First-principles data

RPBE gives Cl segregated at the Σ9 (221)[1-10] symmetric tilt grain boundary in bcc W (0.90 nm² per solute atom) (remark: only its sign in r2SCAN was checked against measurements) a Rice-Wang change in the work of separation per solute atom (negative if embrittling) (solute at its most stable site on either fracture surface) of -4.47 eV.